Relaxed structures from a DFT study of Ir on Al's site in InAlP2 (P-4m2)

They can include metastable forms and reference structures, such as a clean host or a free molecule. Learned potentials proposed many of the starting structures, and made any amorphous part.

A periodic cell (Al11In12IrP24), relaxed in r2SCAN with forces of up to 0.10 eV/Å left:
48
Lattice="-4.0164 -8.0328 -5.6938 4.0164 -8.0328 5.6938 -8.0328 4.0164 5.6938" pbc="T T T"
In -4.034 -8 -5.651
Al -6.161 -6.019 -2.817
P -2.012 -7.881 -1.684
P -2.021 -4.167 -1.684
P -6.051 -8.046 -1.564
P -2.01 -12.029 -1.54
P -6.069 -3.998 -1.544
In -4 -8.004 -0.069
In -4.004 -4.062 -0.06
In -0.014 -12.068 0.043
In -4.028 -12.038 0.004
In -8.018 -8.037 0.037
In -8.027 -3.982 0.076
P -4.025 -10.009 1.525
P -0.039 -10.01 1.525
P -4.011 -6.038 1.541
P 0.001 -6.026 1.539
P -3.937 -2.037 1.499
P 0.012 -2.034 1.515
P -7.994 -6.027 1.58
P -0.11 -14.046 1.691
P -7.939 -2.003 1.72
Ir -10.051 -2.007 2.637
Al 1.977 -10.06 2.809
Al -2.035 -10.032 2.84
Al -10.029 -6.002 2.807
Al -2.009 -6.033 2.843
Al 1.999 -6.024 2.841
Al -1.975 -2.019 2.832
Al -6.011 -10.028 2.874
Al -5.99 -6.04 2.88
Al -5.88 -2.02 2.861
P 1.999 -8.047 4.15
P -2.007 -4.021 4.133
P -6.021 -12.023 4.196
P -6.014 -8.043 4.2
P -2.029 -8.041 4.152
P -5.979 -4.023 4.154
P -5.983 -0.007 4.15
In -8.05 -3.984 5.622
In -8.052 -0.034 5.621
In -0.013 -8.029 5.697
In -3.991 -4.016 5.722
In -4.003 -8.052 5.765
P -0.082 -6.014 7.24
P -4.023 -6.015 7.278
P -4.007 -2.009 7.28
Al -2.036 -6.009 8.592

A periodic cell (Al11In12IrP24, atomic moments summing to 1.2 μB), relaxed in r2SCAN:
48
Lattice="-4.0164 -8.0328 -5.6938 4.0164 -8.0328 5.6938 -8.0328 4.0164 5.6938" pbc="T T T"
In -4.009 -8.007 -5.652
Al -6.07 -6.017 -2.822
Ir -2.013 -6.022 -2.846
P -2.023 -8.023 -1.676
P -2.025 -4.018 -1.671
P -6.041 -8.046 -1.569
P -2.003 -12.066 -1.537
P -6.058 -4.003 -1.541
In -4.007 -8.035 -0.052
In 0.004 -12.054 0.04
In -8.02 -8.046 0.015
In -4.008 -4.024 -0.046
In -8.033 -4 0.067
P -4.018 -10.03 1.538
P -0.023 -10.006 1.539
P -4.005 -6.033 1.516
P -0.01 -6.026 1.516
P -3.997 -2.019 1.526
P -0.004 -2.032 1.529
P -8.012 -6.045 1.565
P 0.006 -14.044 1.659
P -8.049 -2.006 1.669
Al -2.023 -10.033 2.849
Al -10.039 -6.073 2.816
Al -2.011 -6.037 2.831
Al 1.996 -6.024 2.83
Al -2.001 -2.02 2.833
Al -6.014 -10.032 2.868
Al -5.997 -6.044 2.85
Al -5.976 -2.018 2.861
P -5.998 -4.032 4.136
P -2.008 -4.027 4.124
P -6.001 -0.003 4.141
P -6.014 -12.032 4.181
P -6.014 -8.037 4.178
P -2.029 -8.035 4.154
P 2.012 -8.007 4.161
In -8.052 -4.008 5.626
In -8.056 -0.007 5.628
In -0.009 -8.024 5.695
In -3.999 -4.011 5.7
In -0.009 -4.015 5.692
In -4.017 -8.041 5.757
P -0.023 -6.015 7.25
P -4.01 -6.002 7.265
P -4.009 -2.011 7.266
Al -6.037 -5.969 8.515
Al -2.011 -6.009 8.574

A periodic cell (Al11In12IrP24, charge +2), relaxed in r2SCAN with forces of up to 0.11 eV/Å left:
48
Lattice="-4.0164 -8.0328 -5.6938 4.0164 -8.0328 5.6938 -8.0328 4.0164 5.6938" pbc="T T T"
Al -6.031 -6.009 -2.798
P -2.037 -7.925 -1.654
P -2.016 -4.084 -1.656
P -6.039 -8.039 -1.569
P -2.013 -12.027 -1.547
P -6.016 -3.983 -1.549
In -4.053 -8.016 -0.008
In -8.041 -4.025 -0.003
In -4.029 -4.033 0.008
P -4 -10.026 1.527
P -0.016 -10.02 1.538
P -8.027 -6.014 1.55
P -4.009 -6.029 1.541
P -0.01 -6.016 1.549
P -4.042 -2.008 1.525
P -0.043 -1.994 1.534
P 0.087 -14.034 1.613
P -8.131 -1.993 1.625
Al -6.011 -10.019 2.824
Al -2.018 -10.015 2.844
Al -10.056 -6.032 2.777
Al -6.018 -6.025 2.838
Ir -10.046 -1.993 2.832
Al -2.043 -2.016 2.844
Al -2.018 -6.027 2.855
Al -6.015 -2.01 2.887
P -6.001 -12.025 4.129
P -6.02 -8.028 4.138
P 2.013 -8.026 4.149
P -6.032 -4.025 4.134
P -2.015 -4.016 4.13
P -6.024 0.018 4.126
P -2.014 -8.034 4.158
In -8 -12.056 5.66
In -8.018 -7.99 5.668
In -4.036 -7.984 5.689
In -0.001 -8.02 5.691
In -8.029 -3.982 5.668
In -4.01 -3.993 5.683
In -0.014 -4.001 5.682
In -8.017 -0.005 5.676
In -4.022 0.001 5.698
P -3.976 -6.001 7.247
P 0.046 -6.007 7.225
P -4.013 -1.999 7.247
Al -6.008 -5.984 8.469
Al -1.961 -6.006 8.533
Al -6.022 -1.995 8.519

A periodic cell (Al11In12IrP24, charge +4), relaxed in r2SCAN:
48
Lattice="-4.0164 -8.0328 -5.6938 4.0164 -8.0328 5.6938 -8.0328 4.0164 5.6938" pbc="T T T"
Al -6.049 -6.029 -2.777
Ir -2.018 -6.022 -2.838
P -2.027 -7.953 -1.647
P -2.021 -4.086 -1.639
P -2.025 -12.054 -1.545
P -6.031 -8.047 -1.545
P -6.001 -3.992 -1.532
In -4.065 -8.013 0.027
In -8.044 -4.075 -0.047
In -4.043 -4.044 0.05
P -3.98 -10.041 1.538
P -0.007 -10.048 1.548
P -4.022 -2.002 1.548
P -8.043 -6.017 1.562
P -4.021 -6.034 1.58
P -0.023 -6.028 1.579
P -0.041 -2.001 1.56
P 0.089 -14.046 1.662
P -8.15 -1.997 1.681
Al -6.002 -10.022 2.811
Al -2.001 -10.033 2.846
Al -10.064 -6.063 2.796
Al -6.031 -6.031 2.844
Al 2.003 -6.029 2.844
Al -2.03 -6.028 2.874
Al -5.985 -2.012 2.908
Al -2.036 -2.023 2.864
P -5.999 -12.027 4.106
P -6.024 -8.041 4.12
P -6.042 -4.034 4.134
P -6.024 0.022 4.122
P -1.99 -8.055 4.167
P 2.006 -8.037 4.151
P -2.017 -4.022 4.155
In -8.023 -7.986 5.632
In -4.029 -7.962 5.628
In 0.013 -8.022 5.703
In -8.009 -3.989 5.698
In -4.021 -3.999 5.674
In -0.011 -4.012 5.687
In -7.999 -0.02 5.698
In -4.027 -0.023 5.688
P 0.05 -6.014 7.242
P -3.988 -6.029 7.263
P -4.021 -2.012 7.263
Al -6.018 -5.99 8.488
Al -1.956 -6.01 8.528
In -3.986 -4.066 11.322

A periodic cell (Al11In12IrP24, charge -2), relaxed in r2SCAN:
48
Lattice="-4.0164 -8.0328 -5.6938 4.0164 -8.0328 5.6938 -8.0328 4.0164 5.6938" pbc="T T T"
In -4.028 -7.935 -5.574
Al -6.103 -5.995 -2.865
P -2.005 -8.056 -1.767
P -2.032 -3.97 -1.764
P -6.04 -8.034 -1.595
P -6.09 -3.992 -1.551
P -1.996 -12.087 -1.542
In -3.946 -8.034 -0.14
In -3.968 -4.004 -0.134
In -4.022 -12.035 -0.008
In -8.006 -8.034 -0.002
In -0.005 -12.086 0.101
In -8.019 -3.945 0.128
P -4.04 -10.008 1.528
P -0.034 -9.973 1.527
P -3.995 -6.026 1.464
P -0.013 -6.016 1.462
P -3.955 -2.013 1.497
P 0.029 -2.04 1.509
P -7.991 -6.053 1.566
P -0.026 -14.02 1.736
P -8.013 -2.003 1.741
Al -2.035 -10.023 2.836
Al -10.025 -6.097 2.837
Al -5.97 -6.05 2.842
Al -2.006 -6.028 2.787
Al 1.98 -6.016 2.811
Ir -10.041 -1.998 2.844
Al -5.938 -2.006 2.809
Al -1.967 -2.003 2.8
Al -6.017 -10.027 2.892
Al 1.967 -9.94 2.85
P -2.05 -8.012 4.137
P -5.971 -4.022 4.116
P -1.999 -4.016 4.101
P -5.993 0.003 4.134
P -6.027 -12.012 4.225
P -6.007 -8.032 4.209
P 2.013 -7.963 4.166
In -8.091 -4.017 5.549
In -8.115 0.02 5.548
In -0.024 -8.005 5.68
In -3.988 -4.015 5.69
In -4.005 -8.082 5.827
P -0.085 -5.998 7.249
P -4.036 -5.98 7.275
P -4.005 -2.004 7.257
Al -2.049 -5.982 8.598

A periodic cell (Al11In12IrP24, charge -2, atomic moments summing to 1.2 μB), relaxed in r2SCAN:
48
Lattice="-4.0164 -8.0328 -5.6938 4.0164 -8.0328 5.6938 -8.0328 4.0164 5.6938" pbc="T T T"
Al -6.079 -6.023 -2.863
Al -2.004 -9.986 -2.824
P -2.002 -7.907 -1.666
P -2.007 -4.135 -1.668
P -2.02 -12.034 -1.562
P -6.035 -4.024 -1.557
P -6.027 -8.028 -1.542
In -3.942 -8.028 -0.056
In -0.064 -8.035 -0.054
In -3.951 -4.023 -0.064
In -0.065 -3.998 -0.058
In -0.032 -16.011 0.05
In -0.031 -12.094 0.046
In -4.018 -12.047 0.008
In -8.021 -8.024 0.027
In -8.002 -3.966 0.06
P -0.019 -10.034 1.539
P -4.009 -6.024 1.539
P -0.003 -6.015 1.525
P -3.959 -2.018 1.541
P 0.02 -2.003 1.546
P -0.071 -14.052 1.618
P -4.033 -10.032 1.556
P -8.011 -6.022 1.579
P -7.961 -2.011 1.638
Ir -10.045 -2.008 2.65
Al -2.014 -10.054 2.843
Al -2 -6.027 2.828
Al 1.981 -6.023 2.845
Al -5.953 -2.01 2.836
Al -1.974 -1.994 2.845
Al 1.976 -10.089 2.868
Al -6.021 -10.044 2.887
Al -5.997 -6.035 2.869
P -2.016 -8.034 4.131
P 1.993 -8.043 4.129
P -2.01 -4.015 4.139
P -6.027 -12.042 4.193
P -6.023 -8.041 4.186
P -6.005 -4.018 4.154
P -6.008 -0.005 4.16
In -0.007 -8.036 5.694
In -4.014 -4.027 5.717
In -3.998 -8.087 5.757
P -4.036 -6.027 7.27
P -0.067 -6.022 7.253
P -4.015 -2.009 7.274
Al -2.044 -6.016 8.582

A periodic cell (Al11In12IrP24, charge -4), relaxed in r2SCAN:
48
Lattice="-4.0164 -8.0328 -5.6938 4.0164 -8.0328 5.6938 -8.0328 4.0164 5.6938" pbc="T T T"
Al -5.959 -6.02 -2.922
Al -2.015 -9.975 -2.786
P -2.046 -12.046 -1.596
P -1.98 -7.942 -1.636
P -1.986 -4.088 -1.638
P -5.981 -4.044 -1.576
P -5.996 -8.007 -1.533
In -3.905 -3.975 -0.052
In -0.052 -15.955 0.05
In -0.056 -12.161 0.041
In -0.095 -8.077 -0.016
In -8.025 -8.007 -0.005
In -3.894 -8.045 -0.042
In -7.97 -3.934 0.031
In -0.089 -3.932 -0.032
P 0.01 -10.092 1.545
P -4.009 -6.014 1.535
P -0.014 -5.998 1.505
P 0.095 -14.055 1.637
P -4.033 -10.06 1.583
P -8.034 -6.013 1.565
P -8.099 -2.031 1.638
P -4 -1.98 1.586
P 0.02 -1.945 1.573
Al -1.982 -10.078 2.837
Al -6.015 -6.036 2.85
Al -1.995 -6.027 2.809
Al 1.958 -6.023 2.833
Ir -10.026 -2.001 2.841
Al -6.062 -2.002 2.797
Al -6.03 -10.065 2.886
Al 1.981 -10.099 2.898
Al -1.979 -1.967 2.853
P -2.002 -8.033 4.095
P 1.978 -8.03 4.097
P -6.045 -4.015 4.142
P -2.019 -4.012 4.136
P -6.038 -12.058 4.181
P -6.037 -8.048 4.161
P -6.039 -0.001 4.153
In -3.998 -8.149 5.742
In -0.008 -8.036 5.684
In -4.043 -4.041 5.697
In -0.002 -4.023 5.7
P -4.043 -6.048 7.248
P -0.03 -6.029 7.256
P -4.028 -2.01 7.252
Al -2.041 -6.019 8.558

A periodic cell (Al11In12IrP24, charge -3, atomic moments summing to 0.6 μB), relaxed in r2SCAN:
48
Lattice="-4.0164 -8.0328 -5.6938 4.0164 -8.0328 5.6938 -8.0328 4.0164 5.6938" pbc="T T T"
Al -6.031 -6.008 -2.902
Al -2.005 -10.048 -2.815
P -2 -8.011 -1.686
P -2.014 -4.032 -1.699
P -2.018 -12.07 -1.568
P -6.023 -8.02 -1.569
P -6.042 -4.018 -1.569
In -0.072 -8.054 -0.087
In -3.931 -8.043 -0.091
In -3.943 -3.989 -0.098
In -0.087 -3.968 -0.094
In -8.017 -8.018 -0.005
In -0.03 -15.963 0.092
In -0.029 -12.114 0.073
In -7.996 -3.942 0.079
P -0.013 -10.023 1.54
P -4.003 -6.02 1.496
P -0.012 -6.01 1.481
P -3.979 -1.996 1.536
P 0.025 -2 1.541
P -4.042 -10.034 1.556
P -8.015 -6.031 1.566
P 0.034 -14.032 1.68
P -8.051 -2.012 1.674
Al -2.013 -10.049 2.833
Al -5.992 -6.044 2.843
Al -2.001 -6.027 2.793
Al 1.971 -6.021 2.82
Ir -10.028 -2.01 2.842
Al -6.002 -2.002 2.794
Al -1.976 -1.985 2.822
Al -6.026 -10.046 2.89
Al 1.974 -10.022 2.879
P -2.024 -8.02 4.111
P 2.002 -7.997 4.132
P -6.006 -4.018 4.123
P -2.007 -4.014 4.114
P -6.016 0.001 4.141
P -6.037 -12.035 4.203
P -6.022 -8.039 4.184
In -0.014 -8.017 5.679
In -4.014 -4.027 5.69
In -0.004 -4.011 5.691
In -3.996 -8.109 5.78
P -4.041 -6.012 7.261
P -0.059 -6.01 7.251
P -4.016 -2.007 7.251
Al -2.047 -5.999 8.577

A periodic cell (Al11In12IrP24, charge -1, atomic moments summing to 0.6 μB), relaxed in r2SCAN:
48
Lattice="-4.0164 -8.0328 -5.6938 4.0164 -8.0328 5.6938 -8.0328 4.0164 5.6938" pbc="T T T"
In -4.039 -7.985 -5.611
Al -6.142 -6.021 -2.828
P -2.01 -7.969 -1.715
P -2.027 -4.096 -1.713
P -6.048 -8.051 -1.564
P -2.006 -12.065 -1.535
P -6.076 -4.009 -1.539
In -3.971 -8.031 -0.091
In -3.983 -4.049 -0.085
In -8.013 -8.045 0.035
In -0.016 -12.084 0.075
In -8.02 -3.982 0.106
P -4.033 -10.022 1.534
P -0.035 -10.005 1.535
P -4.003 -6.045 1.516
P -0.006 -6.033 1.51
P -3.941 -2.037 1.506
P 0.02 -2.047 1.524
P -7.992 -6.05 1.588
P -0.097 -14.045 1.701
P -7.941 -2.014 1.717
Ir -10.043 -2.015 2.682
Al -2.035 -10.042 2.845
Al 1.971 -10.031 2.843
Al -10.028 -6.046 2.838
Al -2.005 -6.042 2.825
Al 1.988 -6.031 2.837
Al -1.97 -2.021 2.829
Al -6.014 -10.039 2.891
Al -5.978 -6.056 2.875
Al -5.894 -2.026 2.854
P -2.005 -4.03 4.127
P -6.025 -12.029 4.219
P -6.011 -8.05 4.215
P -2.035 -8.041 4.151
P 2.004 -8.023 4.158
P -5.975 -4.034 4.15
P -5.986 -0.013 4.155
In -8.074 -4.014 5.598
In -8.085 -0.018 5.597
In -0.015 -8.031 5.695
In -3.989 -4.029 5.721
In -0.009 -4.017 5.699
In -3.998 -8.073 5.798
P -4.029 -6.011 7.289
P -0.086 -6.02 7.252
P -4.007 -2.019 7.28
Al -2.042 -6.009 8.605

A periodic cell (Al11In12IrP24, charge -1, atomic moments summing to 1.9 μB), relaxed in r2SCAN:
48
Lattice="-4.0164 -8.0328 -5.6938 4.0164 -8.0328 5.6938 -8.0328 4.0164 5.6938" pbc="T T T"
Al -6.001 -6.024 -2.858
Al -2.014 -10.019 -2.842
P -2.017 -12.044 -1.562
P -2.012 -7.988 -1.594
P -2.007 -4.056 -1.595
P -6.015 -4.022 -1.554
P -6.023 -8.029 -1.546
In -0.005 -16.032 0.014
In -0.011 -12.076 0.012
In -8.032 -8.025 0.005
In -3.985 -8.035 -0.014
In -0.034 -8.039 -0.016
In -8.016 -3.991 0.017
In -3.982 -4.006 -0.015
In -0.031 -3.995 -0.017
P 0 -10.045 1.545
P -4.015 -6.021 1.545
P -0.007 -6.017 1.538
P 0.044 -14.052 1.585
P -4.017 -10.043 1.559
P -8.031 -6.02 1.558
P -8.076 -2.01 1.587
P -4.023 -2.003 1.559
P -0.006 -1.993 1.554
Al -1.999 -10.052 2.846
Al -6.02 -6.029 2.849
Al -2.008 -6.027 2.839
Al 1.992 -6.024 2.838
Ir -10.04 -2.008 2.845
Al -6.046 -2.008 2.84
Al -2.009 -1.997 2.849
Al 2.005 -10.06 2.851
Al -6.024 -10.044 2.858
P -6.025 -8.036 4.148
P -2.005 -8.037 4.133
P 2.006 -8.035 4.131
P -6.032 -4.018 4.141
P -2.013 -4.015 4.137
P -6.027 -0.001 4.147
P -6.023 -12.05 4.151
In -4.011 -8.062 5.713
In 0.003 -8.034 5.693
In -4.024 -4.022 5.695
In -0.002 -4.016 5.695
P -4.014 -6.027 7.248
P 0.001 -6.024 7.248
P -4.019 -2.009 7.251
Al -2.008 -6.024 8.551

A periodic cell (Al11In12IrP24, charge +1, atomic moments summing to 0.6 μB), relaxed in r2SCAN:
48
Lattice="-4.0164 -8.0328 -5.6938 4.0164 -8.0328 5.6938 -8.0328 4.0164 5.6938" pbc="T T T"
Al -6.091 -6.014 -2.813
P -2.031 -7.91 -1.654
P -2.017 -4.11 -1.655
P -6.047 -8.04 -1.57
P -6.043 -3.991 -1.553
P -2.011 -12.024 -1.548
In -8.029 -8.027 0.016
In -4.038 -8.005 -0.032
In -8.037 -4.002 0.026
In -4.023 -4.039 -0.025
P -4.013 -10.015 1.523
P -0.027 -10.008 1.525
P -4.011 -6.025 1.54
P -0.005 -6.016 1.541
P -3.991 -2.014 1.51
P -0.011 -2.015 1.519
P -0.015 -14.039 1.639
P -8.014 -6.013 1.559
P -8.027 -1.985 1.648
Ir -10.044 -1.996 2.749
Al -6.012 -10.019 2.843
Al -2.025 -10.023 2.837
Al -10.042 -6.014 2.789
Al -2.013 -6.022 2.846
Al -2.006 -2.013 2.831
Al -6.008 -6.022 2.853
Al -5.953 -2.003 2.865
P -2.016 -8.034 4.143
P 2.007 -8.032 4.141
P -6.007 -4.013 4.134
P -2.011 -4.01 4.125
P -6.001 0.012 4.132
P -6.013 -12.019 4.153
P -6.015 -8.028 4.158
In -8.034 -3.976 5.644
In -8.025 -0.017 5.648
In -8.024 -12.04 5.69
In -8.028 -8.011 5.694
In -4.015 -8 5.709
In -0.005 -8.019 5.689
In -4.003 -3.995 5.695
In -0.013 -4.003 5.687
P -0.018 -6.008 7.233
P -4.005 -5.999 7.252
P -4.011 -1.997 7.257
Al -6.031 -6.009 8.48
Al -6.026 -1.997 8.522
Al -2.003 -6.002 8.555

A periodic cell (Al11In12IrP24, charge +3, atomic moments summing to 0.6 μB), relaxed in r2SCAN with forces of up to 0.10 eV/Å left:
48
Lattice="-4.0164 -8.0328 -5.6938 4.0164 -8.0328 5.6938 -8.0328 4.0164 5.6938" pbc="T T T"
Ir -2.017 -6.01 -2.861
Al -6.043 -6.012 -2.793
P -2.031 -7.93 -1.659
P -2.018 -4.084 -1.659
P -6.034 -8.04 -1.565
P -2.023 -12.033 -1.549
P -6.003 -3.98 -1.546
In -4.055 -8.01 -0.002
In -8.038 -4.037 -0.026
In -4.03 -4.036 0.021
P -3.99 -10.028 1.521
P -0.011 -10.03 1.541
P -4.016 -6.029 1.55
P -4.035 -2.002 1.526
P -0.043 -1.988 1.545
P 0.086 -14.033 1.64
P -8.031 -6.01 1.553
P -0.018 -6.014 1.558
P -8.138 -1.989 1.654
Al -6.004 -10.013 2.81
Al -2.013 -10.017 2.837
Al -10.059 -6.041 2.781
Al -6.02 -6.028 2.839
Al -2.044 -2.017 2.846
Al -2.028 -6.025 2.857
Al -5.998 -2.006 2.893
P -5.999 -12.014 4.118
P -6.022 -8.032 4.133
P 2.009 -8.023 4.146
P -6.04 -4.027 4.131
P -2.017 -4.016 4.134
P -6.028 0.028 4.121
P -1.999 -8.039 4.159
In -8.026 -7.986 5.649
In -4.027 -7.973 5.658
In 0.006 -8.015 5.694
In -8.023 -3.982 5.679
In -4.014 -3.997 5.671
In -0.018 -4.003 5.679
In -8.016 -0.001 5.681
In -4.024 -0.006 5.687
P 0.048 -6.004 7.227
P -4.016 -2.004 7.249
P -3.977 -6.012 7.255
Al -6.011 -5.98 8.475
Al -1.954 -5.998 8.531
Al -6.027 -1.996 8.521
In -3.987 -4.031 11.338

A periodic cell (Al11In12IrP24, charge -3, atomic moments summing to 0.6 μB), relaxed in r2SCAN with forces of up to 0.11 eV/Å left:
48
Lattice="-4.0164 -8.0328 -5.6938 4.0164 -8.0328 5.6938 -8.0328 4.0164 5.6938" pbc="T T T"
Al -6.002 -6.036 -2.893
Al -2.018 -9.943 -2.806
P -2.046 -12.027 -1.598
P -1.999 -7.892 -1.602
P -1.983 -4.181 -1.642
P -5.986 -4.05 -1.564
P -6.003 -8.024 -1.528
In -0.039 -15.992 0.019
In -0.052 -12.138 0.008
In -3.924 -8.053 -0.014
In -0.084 -8.066 -0.005
In -8.029 -8.016 0.005
In -7.99 -3.952 0.01
In -3.91 -4.016 -0.039
In -0.077 -3.97 -0.025
P 0.005 -10.096 1.536
P -0.008 -6.012 1.531
P 0.008 -14.058 1.586
P -4.031 -10.07 1.583
P -8.037 -6.007 1.56
P -4.022 -6.029 1.56
P -8.034 -2.015 1.591
P -3.987 -2.008 1.57
P 0.013 -1.966 1.559
Ir -10.04 -2.036 2.713
Al -1.985 -10.088 2.837
Al -1.999 -6.031 2.824
Al 1.968 -6.035 2.843
Al -6.031 -2.012 2.81
Al 1.988 -10.153 2.869
Al -6.033 -10.068 2.873
Al -6.028 -6.033 2.859
Al -1.982 -1.984 2.855
P -6.042 -8.054 4.149
P 1.984 -8.074 4.099
P -1.991 -8.047 4.095
P -6.048 -4.018 4.15
P -2.02 -4.019 4.145
P -6.037 -12.069 4.16
P -6.033 -0.012 4.155
In -4 -8.131 5.701
In -0.002 -8.054 5.685
In -4.046 -4.041 5.701
In -0.002 -4.03 5.7
P -4.037 -6.063 7.233
P -0.036 -6.042 7.248
P -4.029 -2.015 7.256
Al -2.04 -6.039 8.55

A periodic cell (Al23In24IrP48), relaxed in r2SCAN:
96
Lattice="0 8.0328 11.3876 8.0328 -12.0491 0 8.0328 12.0491 0" pbc="T T T"
In 8.025 -12.01 0.026
In 8.026 -8.077 0.039
In 4.025 0.033 0.028
In 4.032 3.981 0.027
P 8.02 -6.037 1.543
P 4.025 -2.002 1.542
P 8.033 -2.015 1.534
P 12.046 -2.017 1.534
P 8.084 2.011 1.522
P 11.993 2.009 1.524
P 4.028 6.013 1.54
P 8.034 6.033 1.541
P 12.044 6.034 1.544
P 8.017 10.049 1.534
P 7.948 -10.049 1.693
P 4.098 2.01 1.675
Ir 2.007 2.012 2.628
Al 10.041 -6.078 2.808
Al 6.013 -6.026 2.848
Al 6.032 -2.008 2.844
Al 10.038 -2.035 2.832
Al 6.131 2.01 2.849
Al 10.037 2.008 2.849
Al 6.031 6.025 2.845
Al 10.036 6.054 2.841
Al 6.013 10.041 2.841
Al 10.035 10.099 2.806
Al 13.941 2.003 2.856
P 2.004 0.172 4.01
P 2.009 3.848 4.012
P 10.042 -4.066 4.128
P 6.028 -4.016 4.14
P 6.055 0 4.134
P 10.043 -0.02 4.136
P 14.03 -0.006 4.138
P 6.047 4.018 4.138
P 10.039 4.033 4.141
P 14.029 4.014 4.138
P 6.02 8.034 4.139
P 10.036 8.089 4.132
In 3.995 0.04 5.612
In 0.022 3.992 5.621
In 3.992 3.992 5.625
In 8.054 12.082 5.621
In 8.038 -4.024 5.691
In 8.045 -0.012 5.703
In 12.039 -0.013 5.705
In 8.038 4.018 5.707
In 12.039 4.017 5.708
In 4.011 8.027 5.69
In 8.03 8.042 5.687
In 12.046 8.043 5.685
P 8.045 -6.047 7.216
P 8.037 -2.019 7.247
P 4.022 2.008 7.221
P 3.999 6.005 7.217
P 8.031 6.033 7.241
P 12.048 6.035 7.241
P 4.007 10.03 7.249
P 8.035 10.066 7.207
P 12.037 10.076 7.198
P 8.027 14.063 7.219
P 8.038 1.999 7.252
P 12.04 1.998 7.252
Al 6.011 -1.997 8.518
Al 6.023 2.001 8.538
Al 2.004 6.03 8.539
Al 6.007 6.021 8.526
Al 10.038 6.029 8.534
Al 14.068 6.021 8.526
Al 6.03 10.045 8.523
Al 10.037 10.054 8.509
Al 6.025 14.051 8.531
Al 10.038 14.065 8.51
Al 10.037 -2.018 8.557
Al 10.038 1.989 8.563
P 6.024 -0.011 9.846
P 2.009 4.019 9.821
P 6.022 4.015 9.826
P 10.042 4.015 9.829
P 14.059 4.014 9.823
P 6.019 8.04 9.828
P 10.041 8.043 9.81
P 14.06 8.045 9.825
P 6.028 12.039 9.833
P 10.04 12.06 9.806
P 10.042 -0.023 9.871
P 2.01 8.036 9.863
In 4.012 4.022 11.376
In 8.031 4.008 11.375
In 12.052 4.007 11.375
In 8.04 8.031 11.369
In 12.038 8.03 11.372
In 8.046 12.058 11.374
In 12.03 12.059 11.378
In 8.035 16.07 11.372

A periodic cell (Al23In24IrP48, charge +2), relaxed in r2SCAN:
96
Lattice="0 8.0328 11.3876 8.0328 -12.0491 0 8.0328 12.0491 0" pbc="T T T"
In 8.043 -0.001 0.002
In 12.046 0 0.001
In 8.042 4.018 0.008
In 12.043 4.019 0.013
P 8.03 -6.035 1.547
P 4.027 -2.004 1.547
P 8.034 -2.015 1.545
P 12.056 -2.014 1.543
P 4.033 6.017 1.542
P 8.025 10.054 1.54
P 8.142 -10.037 1.602
P 3.898 2.009 1.612
P 8.007 2.009 1.552
P 12.072 2.006 1.553
P 8.034 6.029 1.551
P 12.053 6.03 1.554
Al 6.022 -6.015 2.847
Al 10.05 -6.016 2.792
Al 6.034 -2.019 2.845
Al 10.043 -2.025 2.829
Al 10.038 2.01 2.847
Al 6.034 6.033 2.848
Al 10.042 6.044 2.839
Al 6.019 10.033 2.844
Al 10.042 10.033 2.791
Ir 1.998 2.011 2.87
Al 6.022 2.008 2.893
Al 14.054 2.009 2.89
P 6.03 -4.017 4.143
P 10.046 -4.044 4.133
P 6.026 -0.01 4.138
P 10.047 -0.013 4.124
P 14.065 -0.008 4.139
P 2.012 0.083 4.087
P 2.017 3.935 4.092
P 6.028 4.024 4.147
P 10.048 4.031 4.136
P 14.068 4.025 4.142
P 6.031 8.034 4.14
P 10.044 8.064 4.142
In 8.039 -4.013 5.681
In 4.049 0.013 5.701
In 8.052 0.005 5.687
In 12.038 0.005 5.69
In 4.054 3.999 5.713
In 8.051 4.019 5.702
In 12.046 4.015 5.698
In 16.042 3.996 5.707
In 4.021 8.039 5.678
In 8.034 8.031 5.685
In 12.055 8.028 5.685
In 8.005 12.063 5.708
P 8.047 -6.025 7.228
P 8.033 -2.007 7.227
P 8.032 2.004 7.239
P 12.055 2.005 7.239
P 4.012 6.031 7.229
P 8.034 6.034 7.244
P 12.056 6.027 7.241
P 4.025 10.04 7.23
P 8.045 10.037 7.237
P 12.043 10.044 7.228
P 4.016 1.998 7.257
P 8.038 14.054 7.258
Al 6.033 -1.999 8.527
Al 10.044 -2.008 8.508
Al 10.043 2.019 8.524
Al 2.012 6.008 8.528
Al 6.022 6.022 8.539
Al 10.044 6.029 8.538
Al 14.064 6.015 8.534
Al 6.024 10.045 8.531
Al 10.044 10.044 8.543
Al 6.042 2.008 8.554
Al 6.013 14.054 8.55
Al 10.042 14.055 8.559
P 10.045 -0.006 9.812
P 2.015 4.019 9.837
P 6.027 4.019 9.836
P 10.043 4.015 9.829
P 14.065 4.014 9.837
P 2.015 8.037 9.811
P 6.024 8.045 9.846
P 10.046 8.037 9.833
P 14.064 8.046 9.834
P 10.045 12.044 9.84
P 6.025 -0.013 9.854
P 6.028 12.034 9.851
In 8.062 0.031 11.364
In 4.022 4.007 11.381
In 8.039 4.022 11.374
In 12.05 4.025 11.371
In 0.027 8.01 11.357
In 3.998 8.003 11.368
In 3.996 12.075 11.366
In 8.037 16.057 11.379
